Computed values

[r2SCAN] Sc5GaN6 in Cm, No. 8: formation enthalpy = -1.61 eV atom⁻¹
[TASK] Zr2PtS2Se4 in P3m1, No. 156: calculated band gap = 0.69 eV
[BLYP] K3In2Br5 in I4/mmm, No. 139, +2.25% shear strain between [110] and [001]: calculated direct band gap = 2.219 eV
[r2SCAN] V2Al in Cmcm, No. 63, at 6 GPa: length of lattice vector a = 4.208 Å, unit-cell parameter b = 9.262 Å, unit-cell edge length c = 4.118 Å, mass per unit volume = 5.333 g cm⁻³, nearest-neighbor distance averaged over all atoms = 2.530 Å, shortest V–X distance (X in the first shell) = 2.512 Å